According to rev-vdW-DF2, a neutral antimony-site vacancy in rhombohedral Bi₂Sb₂Te₃ (space group R-3m, No. 166) (relative to the pure elements, supercell of 28 atoms) has a formation energy of 1.05 eV.
At the rVV10 level, a substitutional phosphorus impurity at the sulfur site (site 2 of 5) in monoclinic TaW₃S₅Te₃ (space group Pm, No. 6) (on 1 of 10 sublattice sites) shows an average DOS within approximately ±0.4 eV of the Fermi level of 0.416 states/eV per atom.
At the PBEsol level, a (110) film of BaVS3 (about 11 Å thick) shows a work function φ of 3.44 eV.
According to CAM-B3LYP, a substitutional phosphorus impurity at the oxygen site (site 2 of 3) in monoclinic BaV₂O₆ (space group C2/m, No. 12) (on 1 of 36 sublattice sites) has a calculated largest gap near E_F of 5.032 eV, a calculated electronic gap between occupied and empty levels of 5.032 eV, a net spin magnetization integrated over the cell of 1 μ_B and a largest local magnetic moment (spin contribution) of 0.384 μ_B.
According to r2SCAN+D3(BJ), Pb substituting for Sn (site 1 of 2) in ZrSnS3Se (space group P3m1) (1 in 6) has a unit-cell parameter a of 3.706 Å, a unit cell dimension c of 24.01 Å, an average nearest-neighbor distance at the 6-coordinate dopant site of 2.665 Å and a per-atom volume change ΔV/V_0 of 0.585 %.
At the MACE-MPA-0 (machine-learned potential) level, monoclinic Zr₅NbBC₄ (space group C2/m, No. 12) shows a transverse sound velocity v_t of the polycrystalline aggregate of 4.564 km/s and a Debye temperature Θ_D from the average sound velocity of 622.4 K.
According to r2SCAN, a neutral aluminum-site vacancy (10-fold site) in trigonal CoAl₆Ge₂ (space group P31m, No. 157) (27 atoms per supercell) has an average outward movement of the atoms coordinating the defect site of -0.185 Å and a largest atomic shift in the host crystal of 0.624 Å.
At the r2SCAN+rVV10 level, a substitutional silver impurity at the tin site in orthorhombic Sr₃Sn₂O₇ (space group Cmcm, No. 63) (on 1 of 8 sublattice sites) shows a net spin magnetization integrated over the cell of 1 μ_B and a largest local magnetic moment (spin contribution) of 0.355 μ_B.